Computed values

Sc3TiIr4 [P4/mmm], (110) surface, 6.6 Å film by DFT-HSE06 → E_vac − EF 4.29 eV
Heusler HfNi2Al [Fm-3m], (110) surface, 6.4 Å film by TM → E_vac − EF 4.05 eV
CaZn2GaAl, film with its surfaces parallel to the (100) planes, approximately 10 Å in thickness, {100}-oriented in the parent tetragonal frame, indium in place of the outermost aluminum by DFT-HSE06 → theoretical VBM–CBM gap 0.00 eV
Fe6Co2Pd3Ni [P4mm], Co-site Cu (site 2 of 2), 25% Cu doping by optB88-vdW → density of states within about 0.4 eV of the Fermi energy 0.853 states/eV per atom, spin polarisation in the vicinity of the Fermi level -51.49 %, net spin magnetization integrated over the cell 40.38 μB, largest local spin magnetic moment μ_spin 2.815 μB
PbSe(10-10) [P6_3/mmc], 7.3-Å-thick slab by DFT (LDA) → ionization energy 5.06 eV
SnSi6C2Ge5 [R3m], Si-site Ga (site 5 of 6), 1 out of 18 by mBEEF (remark: doubtful: it includes the strain energy of another functional's geometry) → substitution energy 0.49 eV
Ga3Al2BAs6 [C2], B-site Si, 25% Si doping by DFT-r2SCAN → unit-cell parameter a 5.572 Å, b-axis lattice constant 16.63 Å, c-axis lattice parameter 5.572 Å, mean dopant-site bond length (CN = 4) 2.393 Å, relative change in volume per atom 1.997 %
famatinite-type Cu3AsSe4 by DFT-PBEsol → density of states within about 0.4 eV of the Fermi energy 0.400 states/eV per atom
Mo4BSi(101) [P4/mcc], 3.7-Å-thick slab by DFT-HSE06 → theoretical VBM–CBM gap 0.00 eV
Nb2CuAl3 [P6_3/mmc] by PET-OMat-S (machine-learned potential) → C44 91.10 GPa, ν_VRH 0.217, longitudinal sound velocity vl (polycrystalline) 6.772 km s⁻¹, S-wave velocity of the polycrystalline material 4.072 km s⁻¹, Debye temperature from elastic constants 540.0 K
NaScGe2O6 [C2/c], (001) surface, 10.7 Å film by BEEF-vdW (remark: doubtful: it includes the strain energy of another functional's geometry) → γ_surf 1.12 J/m2
BaSrTiSnO6 [F-43m] by DFT-r2SCAN (remark: doubtful) → average electron effective mass 3.24 m0